Simulation summary

Task: estimate the GGA-PBEsol result for Fe2GeC4 (Fd-3m).
Answer: E_f 1.06 eV atom⁻¹

Task: estimate the MACE-MPA-0 (machine-learned potential) result for NbGeO4 (P2/c).
Answer: E_f -2.15 eV atom⁻¹

Task: estimate the GGA-PBE result for Co4HfZrSi4 (C2/m) (remark: doubtful: it includes the strain energy of another functional's geometry).
Answer: E_f -0.75 eV atom⁻¹

Q: What does PET-OMat-S (machine-learned potential) give for BaMnSn2 (I4/mmm)?
A: The E_f is -0.21 eV atom⁻¹.